LaHg3 in P63/mmc
functional: r2SCAN meta-GGA
V/N: 26 A^3/atom